compound, symmetry, theory, remark, result
KCuIn2O4, P-3m1, HSEsol, -, total magnetic moment per atom 0.0 Bohr magnetons per atom
MgZr7C4Bi2H4, R-3m, DFT-r2SCAN, -, ΔEf -0.8 eV atom⁻¹
CoSiN2, I-42d, r²SCAN+rVV10, -, total magnetic moment per atom 0.0 Bohr magnetons per atom
AlSi2B4O5N4(OH), P-1, G0W0 with the Bethe-Salpeter equation (from r²SCAN), -, lowest G₀W₀-BSE excitation energy at Q = 0 5.79 eV; calculated Eb of the optical-gap exciton 1.23 eV
V13O16, I-42m, r²SCAN+U, -, ρ_calc 5.06 g/cm^3; energy relative to competing phases 6 meV per atom; D(EF) 0.27 per eV per atom
Pt2ThO6 (0001), P-31m, DFT-r2SCAN, may be polar, surface energy σ 3.2 J m-2
Bi12TiO20, I23, DFT-r2SCAN, -, bulk modulus B 61 GPa
Fe4BAs2, I4/mcm, DFT-r2SCAN, -, weighted surface energy of the Wulff shape 0.65 J m-2; percentage of total facet area from the dominant form in the equilibrium morphology 80 %; flatness of the equilibrium crystal shape 1; elongation of the equilibrium crystal shape 2.31; equilibrium crystal shape (ECS) sphericity Ψ 0.77; ΔEf (5 nm particle) -0.016 eV atom⁻¹
Ca5YGe3 (151), Cccm, DFT-r2SCAN, -, surface energy σ 0.8 J m-2
Na3InSb2, Ibam, r²SCAN+rVV10, -, total magnetic moment per atom 0.0 Bohr magnetons per atom
Al2SbO5F, Pnma, DD-r²SCANH with spin-orbit coupling, -, Eg^dir − Eg (DD-r2SCANH) 0.03 eV
Sc3MgB4F, P3m1, DFT-r2SCAN, -, weighted surface energy of the Wulff shape 0.41 J m-2; percentage of total facet area from the dominant form in the equilibrium morphology 84 %; flatness of the equilibrium crystal shape 10.52; elongation of the equilibrium crystal shape 1; equilibrium crystal shape (ECS) sphericity Ψ 0.43